First-principles data

the Bethe-Salpeter equation for an X-ray absorption spectrum (on r2SCAN's bands) run on CdSbS2Br [C2/m, no. 12] (remark: at one of S's 2 sites) finished: σ_abs at the first S K-edge XAS peak (BSE) = 0.36 Mb
r2SCAN run on HfNbC2 [I41/amd], (100) surface finished: surface energy γ = 1.6 J m⁻²
PBEsol run on BaIn2Ge2(10-11) [P-3m1, no. 164] finished: surface energy γ = 0.5 J m⁻²
phonons at Γ and the response to a field (r2SCAN+rVV10) run on In2Te2S [Cc, no. 9], temperature: 600, bands: hse06, carriers: holes, doping: 19 finished: ε_static as supplied to AMSET = 12.3, effective polar optical phonon energy = 18 meV
HSE06 run on ZnFeO4 [P2/c] finished: calculated Eg (direct) = 1.18 eV
r2SCAN run on Hf6C(2-1-11) [P-31m, no. 162] finished: surface energy γ = 2.0 J m⁻²
r2SCAN run on Ca3Nb2O8(01-12) [R-3m, no. 166] finished: surface energy γ = 0.8 J m⁻²
an independent-particle absorption spectrum (r2SCAN, shifted to G0W0's gap) run on cassiterite (SnO2), gap: G0W0, wavelength: 589, thickness: 500 finished: calculated blueshift of the optical absorption onset from the electronic band gap = 0.78 eV, refractive index at 589 nm = 1.94, birefringence at 589 nm = 0.075; vs observed: refractive index 2 (rutile, approximate), size of the birefringence 0.096 (cassiterite (tetragonal))
r2SCAN run on HoPt2 [Fd-3m, no. 227] finished: bulk modulus B = 184 GPa
PBEsol run on Ti6InBi [Pm-3, no. 200] finished: formation energy = -0.2 eV/atom
HSE06 run on CdIn4As4Se [R3m, no. 160] finished: κL along the highest-κL direction (BTE, HSE06, 300 K) = 11.68 W/m-K
r2SCAN+rVV10 run on NaH3Se2O6(101) [P2_1/c, no. 14] finished: surface energy γ = 0.3 J m⁻²